HSE06 on r²SCAN geometries gives a metal with a share of the trapped electrons at interstitial H (charge -1; with two electrons trapped on metals) in amorphous Ga-Zn oxide (Ga:Zn = 1:1) (remark: such values missed their lab check; a learned potential made the glass; some sites may ionize in a larger cell; most sites include a lasting rearrangement of the glass) a mean absolute ⁷¹Ga NQCC (C_Q) across 38 sites where that atom is Ga of 27.3 MHz, a ⁷¹Ga QCC magnitude (C_Q), min. of 38 sites where the metal is Ga of 10.6 MHz, a greatest absolute value of e²qQ/h (C_Q) for ⁷¹Ga among 38 such sites occupied by gallium of 43.9 MHz and a 1σ site-to-site scatter of the unsigned ⁷¹Ga quadrupole coupling C_Q (e²qQ/h) for 38 sites where the atom in question is Ga of 7.2 MHz.